DFT results

MoC in P-6m2, hydrogen interstitial (H(i)), most stable site, H next to 3 Mo and 6 C; r2SCAN; minimum H-Mo distance 1.73 Å; minimum H-C distance 2.22 Å; distance from H to the nearest ideal Mo lattice site 1.68 Å
H at the Σ9 (114)[1-10] symmetric tilt grain boundary in bcc Mo, interstitial, 2.37 solute atoms per nm²; r2SCAN; minimum H-Mo distance 2.05 Å; Bader charge of the H solute -0.44 e; change in grain boundary normal expansion with respect to the clean boundary 0.05 Å
Mo3Al in Pm-3n, H trapped at a vacancy of Mo, H next to 3 Mo and 1 Al; r2SCAN; minimum H-Mo distance 1.89 Å; minimum H-Al distance 2.41 Å; H offset from the closest perfect-lattice Mo position (a vacancy) 1.43 Å